Simulation summary

Formula; Case; Theory; Remark; Stable charge state at the VBM of 4H-SiC [e]; Stable charge state at the CBM of 4H-SiC [e]
interstitial H near the interface of SiO2 on the polar faces of 4H-SiC; 4.7 Å into the 4H-SiC from interface 2, the C face, (000-1), of 4H-SiC against SiO2, bonded to 1 C + 1 Si at charge +1, bonded to 3 Si at charge -1; HISS; "one site in one model; shallow levels aren't counted"; 1; -1